Computed values

DFT-r2SCAN run on H₄SnNBr₃ (space group R3, No. 146) finished: harmonic mean of the directional hole effective masses = 0.397 m₀
Stillinger-Weber (force field) run on Cd₃Hg₂Zn₂Se₇ (space group R3m, No. 160) finished: V/N = 26.3 A^3/atom
r2SCAN+D3(BJ) run on Sb₂Se₂Te (space group R3m, No. 160), uniaxial strain ∥ [0001]: -3%, transverse dimensions constant finished: mean distance to the closest neighbouring atom = 2.895 Å, shortest Se nearest-neighbour distance = 2.807 Å, distance from selenium to the furthest atom in its first coordination sphere = 3.003 Å
r2SCAN+SOC run on ScSn (space group Cmcm) finished: density of states within about 0.2 eV of the Fermi energy = 0.549 states/eV per atom, mean Fermi speed = 4.504 10⁵ m/s
BEEF-vdW run on Zn₂TiGeO₆ (space group R3, No. 146) finished: m_e* = 1.52 m₀
DFT-PBEsol run on LaPtSbO₆ (space group P312, No. 149), +1.6% (0001) biaxial strain finished: strain energy = 5.303 meV atom⁻¹, avg. in-plane stress (+ = tension) = 3.833 GPa
HSE03 run on ZrTa (space group P4/nmm, No. 129) finished: min. optical phonon freq. at Γ (imag. as negative) = 103.3 1/cm
HISS run on TaNbNi (space group P4/nmm, No. 129) finished: density of states within about 0.4 eV of the Fermi energy = 0.647 states/eV per atom
r2SCAN+SOC run on LiMgPtSb (space group F-43m, No. 216) finished: formation enthalpy = -0.64 eV per atom
DFT-PBEsol run on Nb₈Au (space group I4/mmm, No. 139) finished: bulk modulus = 190 GPa
PET-OMat-S (machine-learned potential) run on GeSi₂N₄ (space group Fd-3m, No. 227), under 5 GPa finished: directionally averaged lattice thermal conductivity κ_L at room temperature = 84.93 W/mK, mean κ_lat of the monoisotopic crystal at room temperature = 93.89 W/mK
PET-OMat-S (machine-learned potential) run on Sc₃N₂ (space group P-3m1, No. 164), +1.5% equibiaxial strain in (0001), other strain components zero (remark: without LO-TO splitting) finished: highest phonon wavenumber at q = 0 (without LO–TO splitting) = 510 1/cm